Calculations on IrGe₄ (P3₁21) with DFT-LDA yield a density of states within about 0.4 eV of the Fermi energy of 0.240 states/eV per atom.